First-principles data

| Compound | System | Method | Remark | Formation energy of the initial state from the neutral dangling bond and gas-phase NH3 [eV] | Transition-state energy relative to the isolated neutral dangling bond and gas-phase NH3 [eV] |
|---|---|---|---|---|---|
| SiO2 layer on Si0.75Ge0.25(001) strained to match silicon in-plane | Si dangling bond (backed by two Si and one Ge, a model of the Pb1 centre) near the interface, 1.0 Å into the Si0.75Ge0.25 from interface 1, total charge 0, reaction: Si• + NH3 → Si-NH2 + H | LC-ωPBE | one path at one site in one model; the bonds that change differ from those named; the released atom ends up bonded, not free; not checked against measurements | 0.09 | 1.98 |